Calculated properties

At the r²SCAN level, Cu8In3Sn [Cm] shows a density of states within about 0.4 eV of the Fermi level of 0.206 states/eV per atom.
According to GAM, a neutral Y monovacancy (VY) (next to 7 Pd, 6 Y and 1 Zn) in Y3Pd2Zn [P-3m1, no. 164] (simulation box of 36 atoms) has a density of states within about 0.4 eV of the Fermi level of 0.766 states/eV per atom.
At the HISS level, a neutral Ag-on-Ni antisite in Ni3AgIn2 [P-6m2] (36-atom cell) shows a density of states within about 0.4 eV of the Fermi level of 0.360 states/eV per atom.
According to GGA-PBEsol, a neutral Y monovacancy (VY) (next to 1 Ir and 5 Te) in Y4IrTe3 [Cmmm, no. 65] (simulation box of 32 atoms) has a density of states within about 0.4 eV of the Fermi level of 0.572 states/eV per atom.
According to GGA-PBEsol, a neutral Mn vacancy in BaMn2As2O [P4/mmm] (24-atom cell) has a density of states within about 0.4 eV of the Fermi level of 0.494 states/eV per atom, a spin polarisation near the Fermi level of -7.19 %, a net spin moment of the cell of 3.905 μB and a largest spin moment on one atom of 3.095 μB.
According to GGA-PBEsol, a Sb-for-Si substitution (SbSi) (site 2 of 5) in ordered W0.6Mo0.4Si2 [I4/mmm, no. 139] (Sb doping level: 2.5%) has a density of states within about 0.4 eV of the Fermi level of 0.141 states/eV per atom.
According to HSEsol, a neutral Ti monovacancy (VTi) (6-fold site) in Ti3C2As [P63/mmc, no. 194] (simulation box of 48 atoms) has a density of states within about 0.4 eV of the Fermi level of 0.335 states/eV per atom.
According to GGA-PBEsol, a Be-for-Sn substitution (BeSn) in Cu3Sn [P63/mmc, no. 194] (substituted fraction x = 1/6) has a density of states within about 0.4 eV of the Fermi level of 0.291 states/eV per atom.
According to HSE12s, La2Ag3Cu2 [C2/m, no. 12] has a density of states within about 0.4 eV of the Fermi level of 0.537 states/eV per atom.
According to r²SCAN, an In-for-Si substitution (InSi) in beta-ZrSi [Cmcm, no. 63] (substituted fraction x = 1/12) has a density of states within about 0.4 eV of the Fermi level of 0.315 states/eV per atom.
According to MS0, a neutral vanadium monovacancy (v_V) in Ag2AuVS4 [I-42m, no. 121] (simulation box of 32 atoms) has a density of states within about 0.4 eV of the Fermi level of 0.474 states/eV per atom.
According to HSE, LaGa3 [C2/m, no. 12] has a density of states within about 0.4 eV of the Fermi level of 0.207 states/eV per atom.
According to BEEF-vdW, a Ru-for-Cu substitution (RuCu) in Ba2CuO3 [Immm, no. 71] (substituted fraction x = 1/5) has a density of states within about 0.4 eV of the Fermi level of 0.171 states/eV per atom, a spin polarisation near the Fermi level of -21.13 %, a net spin moment of the cell of 2.935 μB and a largest spin moment on one atom of 2.049 μB.
At the BLYP level, a neutral H interstitial in Ir2Rh9Pt [P4/mmm] (48-atom cell) (remark: doubtful: the result may have an error that comes from the set-up or the analysis) shows a density of states within about 0.4 eV of the Fermi level of 1.320 states/eV per atom.
At the LDA level, a Re-for-W substitution (ReW) in WGe2 [I4/mmm, no. 139] (substituted fraction x = 1/9) shows a density of states within about 0.4 eV of the Fermi level of 0.265 states/eV per atom.
According to AM05, Ru2Ni5Ge2Si2 [P3m1, no. 156] has a density of states within about 0.4 eV of the Fermi level of 0.597 states/eV per atom.
According to HSEsol, MnGa [R-3m, no. 166] has a density of states within about 0.4 eV of the Fermi level of 0.407 states/eV per atom, a spin polarisation near the Fermi level of -56.13 % and a largest spin moment on one atom of 3.745 μB.
According to LDA, a neutral Ga monovacancy (VGa) in ZrNi4Ga [F-43m, no. 216] (simulation box of 24 atoms) has a density of states within about 0.4 eV of the Fermi level of 0.822 states/eV per atom.
According to r²SCAN, a neutral Sb vacancy in Rh4Sn3Sb [Pm] (32-atom cell) has a density of states within about 0.4 eV of the Fermi level of 0.437 states/eV per atom.
At the vdW-DF2 level, Sr2PdCu3Sn4 [C222, no. 21] shows a density of states within about 0.4 eV of the Fermi level of 0.449 states/eV per atom.
At the HSE level, Cr substituting for Fe in cubic perovskite SrFeO3 [Pm-3m] (1 in 7) shows a density of states within about 0.4 eV of the Fermi level of 0.069 states/eV per atom, a spin polarisation near the Fermi level of 99.32 %, a net spin moment of the cell of 26 μB and a largest spin moment on one atom of 3.685 μB.
At the BEEF-vdW level, a Hg-for-Al substitution (HgAl) (next to 10 Al and 2 Ta) in TaAl7 [Fm-3m, no. 225] (substituted fraction x = 1/56) shows a density of states within about 0.4 eV of the Fermi level of 0.606 states/eV per atom.
According to HSE, an Al-for-Zn substitution (AlZn) in ZnMn2Te4 [I41/amd, no. 141] (substituted fraction x = 1/4) has a density of states within about 0.4 eV of the Fermi level of 0.298 states/eV per atom, a spin polarisation near the Fermi level of 93.07 %, a net spin moment of the cell of 33 μB and a largest spin moment on one atom of 4.473 μB.
According to LDA, TiMo2AlC2 [P63/mmc] (remark: doubtful: the average over energy may be far from the value at the Fermi level itself, and can even change the other way) has a density of states within about 0.4 eV of the Fermi level of 0.446 states/eV per atom.